Computed values

At the r2SCAN molecular dynamics level, the recoil ejection of F from the surface of pristine Ge(100) in the p(2×2) buckled-dimer reconstruction after an uptake of 6.3 F atoms nm⁻² (kick along the outward normal to the F atom, which has 1 F-Ge bond to the surface and is outermost, 1.28 nm² cell at 0 K, one trajectory after a recoil of 5.165 eV) shows an attractive force drawing F back to the surface after 7.84 fs of 3.55 eV/Å, an attractive force drawing F back to the surface after 17.69 fs of 2.60 eV/Å, an attractive force drawing F back to the surface after 30.83 fs of 1.21 eV/Å, an attractive force drawing F back to the surface after 47.7 fs of 0.58 eV/Å and an attractive force drawing F back to the surface after 67.21 fs of 0.32 eV/Å.